First-principles data

optB88-vdW//rev-vdW-DF2 predicts that the SiCl adsorbate on Ru(0001) (remark: the same calculation in rev-vdW-DF2 missed its lab check) has a formation energy relative to SiH4(g), HCl(g) and H2(g) of -2.56 eV.
HSE06-D3(BJ)//r2SCAN+rVV10 predicts that the reaction [CHO2]* + MoO2Cl2 → Cl* + [CHO2]MoO2Cl at a full inhibitor layer of HCOOH (bound by HCOOH + NH2* → CHO2* + NH3; 4.3 per nm²), less one molecule per cell, on a-Si3N4 with 4.3 NH2/nm² and 4.3 NH/nm² (1.16 nm² surface unit cell) (remark: not checked against measurements; an unconfirmed saddle; its edge-sharing tetrahedra may be unusually reactive; one patch of a glass that a learned potential made; the slab has a lower form) has a ΔETS (vs. separated reactants) of 0.50 eV and an energy barrier with respect to the adsorbed state of 1.75 eV.
HSE06 on r2SCAN geometries gives an In atom (neighbours O at 2.12, 2.16, 2.17, 2.25, 2.38 and 2.39 Å; nearest metal Zn at 3.20 Å; 4.92 Å from the defect) at an O vacancy (charge +1; the missing O was bonded to 1 Ga and 3 Zn; nearest metals Zn at 1.8 Å, Zn at 1.9 Å, Zn at 2.6 Å, Ga at 3.0 Å and In at 3.4 Å) in amorphous InGaZnO4 (remark: not checked against measurements; a learned potential made the glass; this method's Ga and In couplings were 30 to 70% too small in two measured radicals; the isotropic part lacks core polarization; this form is never the stable one in HSE06) an isotropic part of the ¹¹⁵In hyperfine tensor of 53.4 MHz, a smallest-magnitude principal value of the ¹¹⁵In hyperfine tensor of 52.9 MHz, an intermediate-magnitude principal value of the ¹¹⁵In hyperfine tensor of 53.0 MHz and a largest-magnitude principal value of the ¹¹⁵In hyperfine tensor of 54.4 MHz.
PBEsol Born charges predicts that the cell's unreacted O-H bonds (3, held in place) around the step O-H* + O-SiH3* → (O)2SiH2* + H2 (earlier: SiH3(NiPr2) binds at O-H and loses NiPr2 as HNiPr2) on amorphous SiO2 surface model (OH coverage = 4.1 nm⁻²) (1.5 nm² supercell) (remark: not checked against measurements; one small patch, and a learned potential made the glass; the product may have lower forms; rough, from few k-points) has a total stretching-mode intensity IIR after the reaction step (surface-normal field) of 50 km/mol.